- Hf6O (space group R-3), vanadium dopant on a Hf site, site fraction 1/24: HSE (remark: doubtful: it includes the strain energy of another functional's geometry) substitution energy E_sub 1.34 eV
- HfZrCu2Sn4 (space group P4mm), Sc_Zr, site fraction 1/4: PET-OMat-S (machine-learned potential) substitution energy E_sub -0.21 eV
- ZrO2 (space group P42/nmc), Ba_Zr, site fraction 1/16: r²SCAN+SOC (remark: doubtful: it includes the strain energy of another functional's geometry) substitution energy E_sub 6.96 eV
- Mg2SnSiP4 (space group I-4), Ge substituting for Sn, 1 in 8: LDA (remark: doubtful: it includes the strain energy of another functional's geometry) substitution energy E_sub 0.03 eV